Within DFT-r2SCAN, CsCuSe2 (Pmmm) is found to have a formation energy per atom of -0.68 eV atom⁻¹.

K2Se5 (No. 19) was studied in r²SCAN+rVV10, where its bulk modulus B equals 18 GPa.